First-principles data

Ta3Ru (Pm-3n) (on the lattice of Mo3Ru) was studied in DFT-r2SCAN, where its EPC constant λ equals 0.377 and its mean free path of electrons at 300 K equals 6.387 nm.
zirconium niobium carbide (ZrNb2C2) (Immm) was studied in DFT-r2SCAN, where its EPC constant λ equals 0.287 and its mean free path of electrons at 300 K equals 10.37 nm.
Within DFT-r2SCAN, the W-Ru-Ir-Co compound WRuIrCo (Pmmm) is found to have an EPC constant λ of 0.265 and a mean free path of electrons at 300 K of 13.97 nm.
the V-Mo compound V5Mo3 (Pmm2) (on the lattice of Ti5Mo3) was studied in DFT-PBEsol, where its EPC constant λ equals 0.759 and its mean free path of electrons at 300 K equals 3.092 nm.